r²SCAN run on In-Ga-Zn oxide (amorphous, 3:2:1 metal atomic ratio), In atom (bonded to 5 O; 3.42 Å from the defect) at interstitial H (charge -1; as a hydroxyl; nearest metals Ga at 2.6 Å, In at 2.7 Å, In at 2.8 Å, In at 3.0 Å and In at 3.4 Å) (remark: such values missed their lab check, which had only other elements; a learned potential made the glass; it may ionize in a larger cell; metals trap two of the electrons, and in HSE06 such forms are almost never as stable as charge +1) finished: ¹¹⁵In quadrupolar coupling constant C_Q = 286 MHz, η (EFG) = 0.85